Calculated properties

Calculations on the copper cadmium aluminum selenide CuCdAlSe₃ in Cm with TASK yield an average electron effective mass of 0.17 m0. With DFT-PBEsol, we obtain for KGaSe2 in I-42d an average electron effective mass of 0.26 m0. Calculations on Na₂RbS₃SbSe in Cm with DFT-r2SCAN yield an average electron effective mass of 0.96 m0. Calculations on PtS₅SeSn₂ in P3m1 with BEEF-vdW (remark: doubtful: it relaxed to a cell whose proportions differ from the given one's by over 8%) yield an average electron effective mass of 0.60 m0. With DFT-PBEsol, we obtain for ordered Cd₀.₄Hg₀.₂Zn₀.₄Te in R3m (remark: doubtful: the gap is so narrow that the bands may be inverted) an average electron effective mass of 0.03 m0. With DFT-r2SCAN, we obtain for As₂Ga₃LiTe₂ in P-4m2 (remark: doubtful) an average electron effective mass of 0.11 m0. With DFT-PBEsol, we obtain for O₄PtSi in I4₁md an average electron effective mass of 0.53 m0. With DFT-PBEsol, we obtain for Cs₂I₂OS₅ in Cm an average electron effective mass of 0.22 m0. Calculations on LaIrH6 in R-3m with LDA+SOC yield an average electron effective mass of 0.64 m0. Calculations on magnesium iron hydride (Mg₂FeH₆) in Fm-3m with vdW-DF yield an average electron effective mass of 0.91 m0. With DFT-PBEsol, we obtain for Cs₂GeSeTe in P2₁/m an average electron effective mass of 0.30 m0. Calculations on ordered AlP₀.₄As₀.₄Sb₀.₂ in R3m with vdW-DF3-opt2 yield an average electron effective mass of 0.33 m0. Calculations on the sodium thorium antimonide Na₂ThSb₂ in P-3m1 with DFT-r2SCAN yield an average electron effective mass of 0.64 m0. Calculations on Cd₂Se₂TeZn in I-4m2 with r²SCAN+SOC yield an average electron effective mass of 0.09 m0. With TM, we obtain for the sodium potassium bromide NaK₂Br₃ in I4/mmm an average electron effective mass of 0.37 m0. Calculations on AgGeO₅Ta in C2/c with r²SCAN+D3(BJ)-ATM yield an average electron effective mass of 0.56 m0. Calculations on ordered AlP₀.₅As₀.₂₅Sb₀.₂₅ in I-4 with DFT-PBEsol (remark: doubtful) yield an average electron effective mass of 0.25 m0. With rVV10, we obtain for In₂SSe₂ in Cm an average electron effective mass of 0.07 m0. With optB86b-vdW+U, we obtain for HfO₅SiZn in C2/c an average electron effective mass of 0.49 m0. With DFT-r2SCAN, we obtain for Ba₃Cu₂O₅Sc₂Se₂ in I4/mmm an average electron effective mass of 0.42 m0. With DFT-PBEsol, we obtain for Fr2ZnH4 in I4/mmm an average electron effective mass of 0.29 m0. Calculations on the potassium mercury aluminum sulfide KHg₂AlS₄ in I222 with EV93 yield an average electron effective mass of 0.33 m0. With DFT-PBEsol, we obtain for BaCa3MgTe5 in Cm (remark: doubtful) an average electron effective mass of 0.35 m0. Calculations on the potassium lithium beryllium telluride KLiBeTe₂ in P3m1 with LDA+U yield an average electron effective mass of 0.21 m0. With DFT-r2SCAN, we obtain for Zn4Hg2Se2TeS3 in C2 an average electron effective mass of 0.10 m0. With DFT-HSE06, we obtain for the sodium silver fluoride NaAgF₂ in P6₃/mmc an average electron effective mass of 0.58 m0. Calculations on GeNNaO in Pmmn with DFT-HSE06 yield an average electron effective mass of 0.26 m0. Calculations on O₈SiSn₆ in F-43m with optB86b-vdW+U yield an average electron effective mass of 0.46 m0. Calculations on ordered In₀.₂₅Ga₀.₂₅Al₀.₅P₀.₇₅Sb₀.₂₅ in Cm with DFT-r2SCAN yield an average electron effective mass of 0.27 m0. Calculations on BBa₂BrO₃ in P321 with DFT (LDA) yield an average electron effective mass of 0.49 m0. With MVS, we obtain for the potassium cesium niobium oxide K₂CsNbO₄ in I-4 an average electron effective mass of 0.60 m0. Calculations on Na2AcYTe2S2 in P2/m with rVV10 (remark: doubtful) yield an average electron effective mass of 0.45 m0.